Computed values

GaN, platinum-for-gallium substitution, charge 0, spin 3/2, about C3v symmetry, nucleus: Ga with 4 N at 1.95 to 1.96 Å, 5.17 Å from the atom with the most spin; HSE; ⁶⁹Ga quadrupole coupling constant 3.29 MHz; EFG asymmetry parameter η 0.00; N↑ − N↓ in the atom's Voronoi cell 0.001 electrons; p-orbital spin population in the atom's PAW sphere -0.001 electrons